{"compound": "tetragonal SrAcO2I", "space_group": "I4mm", "method": "HSE06", "computed largest gap near EF [eV]": 4.312, "computed highest occupied to lowest unoccupied eigenvalue gap [eV]": 4.312}